Computed values

## Nb2PtNi [No. 65]
PET-OMat-S (machine-learned potential) results
volume: 15.5 Å³/atom

## InGaAlN3 [P3m1], -3% biaxial strain in the (11-20) plane, other dimensions held
DFT-PBEsol results
energy relative to the unstrained cell: 31.21 meV/atom
mean in-plane stress, positive in tension: -14.04 GPa

## CaAg5Si [No. 123]
HSE12s results
density of states within about 0.2 eV of the Fermi level: 0.236 states/eV per atom

## RbKCl2 [R-3m]
PET-OMAD-S (machine-learned potential) results
volume: 32.6 Å³/atom

## Cu3AuAl4 [P4/mmm], on the lattice of Rh3AuAl4
DFT-HSE06 results
calculated band gap: 0.00 eV

## K2HfH6 [No. 189], (0001)-plane biaxial strain: +0.5%
rSCAN results
energy relative to the unstrained cell: -0.089 meV/atom
mean in-plane stress, positive in tension: 0.479 GPa

## V5Si [Cmmm]
PET-OMat-S (machine-learned potential) results
shear modulus (Hill average): 61.13 GPa
Young's modulus (Hill average): 165.1 GPa
Poisson's ratio (Hill average): 0.350
longitudinal speed of sound in a polycrystal: 6.685 km/s
transverse speed of sound in a polycrystal: 3.209 km/s
elastic Debye temperature: 454.7 K

## Mo3Ir [Pm-3n]
DFT-PBEsol results
energy of formation: -0.10 eV/atom

## AuHg2BSe2S2 [No. 31]
r2SCANh results
volume: 22.5 Å³/atom

## RhPdZnAl [P4mm], +3% uniaxial strain along [110]
DFT-r2SCAN results
lowest optical phonon at the zone centre (negative if imaginary): 110.9 cm⁻¹

## Zn3Ga3SbAs2S3 [No. 8]
DFT-r2SCAN results
hole mass (harmonic mean over directions): 0.182 m_e
highest zone-centre vibration of the computed cell: 311.5 cm⁻¹
energy of mixing from ZnGaAsS and ZnGaSbS in the R3m structure: 3.389 meV/atom

## Ta2Si [No. 164], (10-10)-plane biaxial strain: -3%
HISS results
volume: 17.1 Å³/atom